DFT results

## Fr2RbH3 [#139], -3% (100) biaxial strain
HSEsol+SOC results
calculated direct gap Eg,dir: 2.792 eV

## GeSbS3 [#160]
hybrid DFT (HSE06) results
calculated energy band gap: 0.00 eV